{"compound": "fluorinated wurtzite ZnO(10-10), with 11.9 F per nm²", "system": "F atom (in F5Mo; bonded to Mo, and to Zn of the surface; F-Mo 2.09 Å, F-surface Zn 1.91 Å) of reacted MoF6 (split into F5MoO (with O from the slab, on Zn) and F (on Zn)), coverage 0.75 per nm²", "method": "r2SCAN ΔSCF on r2SCAN+rVV10 geometries", "remark": "its lab check passed, but had no case like this; the surface is metastable, as it has a lower form; other products may be lower", "F 1s binding energy (referenced to the vacuum level of the adsorbate-free surface, calibrated to one measured line) [eV]": 691.42}